At the HSE level, NbMo₄Pt₂Al [P4̄m2] shows a formation energy from the elements of -0.2 eV atom⁻¹.
At the HSE level, SrCa₂As₂ [P3̄m1] shows a theoretical smallest valence-to-conduction band gap at the same k-point of 2.407 eV.
At the WC level, Ca₂Cd₂AsS₂Cl [Imm2] (remark: doubtful) shows a hole effective mass (harmonic mean over directions) of 0.968 m_e.
According to r²SCAN, mercury(II) hexafluorosilicate (HgSiF₆) [R3̄] has a frequency of the lowest Γ-point optical mode (negative values denote imaginary frequencies) of 112.3 cm⁻¹, an orientationally averaged electronic relative permittivity εr,∞ of 2.377, a directionally averaged long-wavelength refractive index of 1.542 and an optical anisotropy Δn (ne − no) of 0.013.
At the rigid-ion Morse (force field) level, zinc metagermanate (ZnGeO₃) [Amm2] (uniaxial strain ε = +3% along [010]) shows a strain-induced change in total energy of 7.557 meV/atom and a uniaxial normal stress (compression negative) of 5.799 GPa.
At the HSE level, ZnYScAl [F-43m] shows a theoretical bandgap of 0.0 eV.
According to r2SCAN+rVV10, La₂PtAg₃ [Pmm2] has a volume of 24 Å³ per atom.
According to HSE, Sc₃Co₂Ga [P4/mmm] (uniaxial strain ε = -3.6% along [001]) has a frequency of the lowest Γ-point optical mode (negative values denote imaginary frequencies) of 117.7 cm⁻¹.
At the GGA-PBEsol level, Sc3NbO [Pm-3m] shows an electronic DOS in a window of about ±0.2 eV centered on the Fermi energy of 1.165 states/eV per atom, a G_VRH of 56.78 GPa, a VRH Young's modulus of 145.9 GPa, a C11 of 168.5 GPa, a C12 of 85.01 GPa and a C44 of 69.78 GPa.
According to GGA-PBEsol, CaAu₂Al [P6₃/mmc] has a C33 of 71.00 GPa, a C44 of 40.13 GPa, a VRH Poisson's ratio of 0.281, an isotropic aggregate VP of 3.558 km/s, a polycrystalline shear wave velocity of 1.965 km/s and a Debye temperature from elastic constants of 239.5 K.
At the HSE level, SrZnCu2As2 [P-3m1] shows a frequency of the lowest Γ-point optical mode (negative values denote imaginary frequencies) of 43.99 cm⁻¹.
According to r²SCAN, Mg3Cd2HgTe6 [P3m1] has a formation energy from the elements of -0.7 eV atom⁻¹.